DFT results

At the r2SCAN+U level, Bi2FeO6 (P321) (remark: the magnetic order is undecided) shows an absolute spin polarisation at the Fermi level of 17 %.